First-principles data

formula & case & theory & remark & result \\
\hline
clean AlN(10-10) surface & C atom (bonded to 3 H and N; one of 6 alike) of adsorbed HfCp(NMe2)3 (with a ligand detached from its metal), at a coverage of 0.59/nm² & r2SCAN+rVV10 & partly dissociated, with a bond stretched by over 18%; at best metastable, as a reacted form is lower & shortest bond length C-H 1.09 Å; longest bond length C-H 1.10 Å; bond length C-N 1.45 Å; height above the adsorbate-free surface's top heavy atom 4.3 Å \\
β-phase Si3N4(0001) at coverages of 6.0 NH2 nm⁻² and 6.0 NH nm⁻² & reaction N-H* + Si2H6 → N-SiH2(SiH3)* + H2 (first ligand exchange), in-plane supercell area of 1.50 nm² & RPBE//r2SCAN+rVV10 & not checked against measurements & adsorption energy before reaction (negative if bound) 0.44 eV; reaction energy (from the separated reactants to the separated products) -0.11 eV; reaction energy (from the separated reactants to the adsorbed products, before desorption) -0.11 eV; desorption energy of the gaseous product 0.00 eV \\
non-crystalline In–Ga–Zn oxide with [In]:[Ga]:[Zn] = 2:3:1 & O atom (bonded to 2 Ga and 1 Zn at 1.85 to 2.11 Å), defect-free, melt-quenched sample 3 & HSE06 on r2SCAN geometries & such values missed their lab check; a learned potential made the glass & quadrupole coupling C_Q of ¹⁷O 5.22 MHz \\
anatase TiO2 (101) (bulk I41/amd, free-standing slab, 6 cation layers) & 2×1 cell, bare, 1 Ce_Ti per 39 Å² cell, dopants in the second cation layer & r2SCAN on r2SCAN+rVV10 geometries & the same calculation in r2SCAN+rVV10 missed its lab check & segregation energy from the film's middle (negative if favorable) -0.079 eV per Ce \\